PdSeI2 (P-1, #2), (010)-oriented surface, 12.8-Å-thick slab by SCAN+rVV10 => calculated band gap 0.00 eV
Ni2AgIn2, (0001)-oriented film, roughly 10 angstroms thick, using the ordered phase's crystallographic axes, outermost indium atoms replaced by bismuth by HSE => calculated band gap 0.00 eV